ScAgCu₂F₈ (I-4) by DFT-LDA → magnetic moment per atom 0.00 μB per atom